{"formula": "α-cristobalite SiO₂(101) with 4.9 single Si-OH groups per nm²", "case": "reaction O-SiMe2(NMe2)* + H → O-SiMe(NMe2)(CH2)* + H2 (hydrogen abstraction by a radical; following O-H* + SiMe2(NMe2)2 → O-SiMe2(NMe2)* + HNMe2; the grafted Si is bonded to one O of the surface), 1.63 nm² supercell", "xc": "ωB97M-V//r²SCAN+rVV10", "remark": "not checked against measurements", "precursor-state adsorption energy before reaction (negative = bound) [eV]": 0.02, "reaction energy ΔE, separated reactants → separated products [eV]": 0.02, "reaction energy excluding product desorption (separated reactants to adsorbed products) [eV]": -0.07, "desorption energy of the gaseous product [eV]": 0.08}
{"formula": "Si(111) with a monolayer of H (one on each outermost Si atom)", "case": "etch step (*Si)Si(OH)3 + HCl(g) → *SiH + SiCl(OH)3(g) (HCl breaking the last Si-Si back bond), cell area 1.15 nm²", "xc": "RPBE//r²SCAN+rVV10", "remark": "not checked against measurements", "adsorption energy of the pre-reaction complex (negative if exothermic) [eV]": -0.07, "overall reaction energy (isolated reactants to isolated products) [eV]": -1.04, "final-state energy relative to the separated reactants (products still adsorbed) [eV]": -0.91, "desorption energy of the gas-phase product [eV]": -0.13}